LaRh2Si2 (I4/mmm) by PBE → formation energy -1.07 eV/atom
orthorhombic AlSCl (Iba2) by r²SCAN+rVV10 → formation energy -1.51 eV/atom
LiZnIn3P4 (P-4m2) by r2SCAN → formation energy -0.44 eV/atom
rhombohedral Dy3ScS6 (R-3) by r2SCAN → formation energy -2.33 eV/atom
Pd4Se (P-421c) by r2SCAN → formation energy -0.17 eV/atom
Mn3SeS2 (P-62m) by r2SCAN → formation energy -1.03 eV/atom
tetragonal CsRbIn2F6 (I-4) by r2SCAN → formation energy -2.71 eV/atom
monoclinic CoFe3O6 (Cm) by r2SCAN → formation energy -1.53 eV/atom
cubic Mn3AuN (Pm-3m) by r2SCAN → formation energy -0.50 eV/atom
tetragonal Pm2Nb3O10 (I4/mmm) by r2SCAN → formation energy -3.10 eV/atom
monoclinic NaO2 (P2_1/c) by r2SCAN → formation energy -0.85 eV/atom [experiment: NaO2 (Fm-3m): formation enthalpy -260.2 kJ/mol, or -0.8989 eV/atom (298 K)]
tetragonal K2CuAgC4 (P4_2/mnm) by r2SCAN → formation energy 0.29 eV/atom
cubic Cs2NiI6 (Fm-3m) by r²SCAN+rVV10 → formation energy -0.88 eV/atom
hexagonal ZrAl3C3 (P-6m2) by r2SCAN → formation energy -0.43 eV/atom
triclinic CsInSn2Te6 (P1) by PBEsol → formation energy -0.33 eV/atom
trigonal BaCoTeO6 (P312) by r²SCAN+U → formation energy -1.70 eV/atom
tetragonal GdAl4 (I4/mmm) by r2SCAN → formation energy -0.27 eV/atom
HoAu (Pm-3m) by r2SCAN → formation energy -0.95 eV/atom
monoclinic RbTaCl6 (C2/c) by HSEsol → formation energy -1.70 eV/atom [experiment: RbTaCl6 (phase not stated): formation enthalpy -1363.9 kJ/mol (single crystal, 298 K)]
orthorhombic TiFeH4 (Cmcm) by r2SCAN → formation energy -0.12 eV/atom
YCoC2H (Amm2) by r2SCAN → formation energy -0.37 eV/atom
Li2MgSiS4 (Pmn21) by r²SCAN+rVV10 → formation energy -1.34 eV/atom
rhombohedral NbW8Mo (R3m) by r2SCAN → formation energy -0.03 eV/atom
SrMnN2 (R-3m) by r2SCAN → formation energy -0.58 eV/atom